Computed values

Calculations on hcp Au in P6₃/mmc, hexagonal (starting from hexagonal close packing) with rSCAN (remark: doubtful) yield a total energy with respect to the face-centered cubic phase of 2.83 meV per atom. With MEAM (force field), we obtain for orthorhombic Pt in Cmcm, orthorhombic (remark: doubtful) a total energy with respect to the face-centered cubic phase of 22.32 meV per atom.